formula	system	functional	isotropic ¹³C hyperfine coupling constant [MHz]	anisotropic ¹³C HFC A_aniso (A∥ = A_iso + 2A_aniso) [MHz]	local spin population from Voronoi analysis [electrons]	net s-electron spin within the atom's projector augmented-wave sphere [electrons]	p contribution to the site's PAW-sphere spin magnetisation [electrons]
4H-carborundum	substitutional Rh on the Si site, 4H polytype, charge -2, spin 3/2, on the hexagonal site of Si, about C3v symmetry, nucleus: C with 4 Si at 1.86 to 1.91 Å, 4.77 Å from the atom with the most spin, mean of 9 alike	HSE06 hybrid DFT	5.86	0.72	0.019	0.003	0.010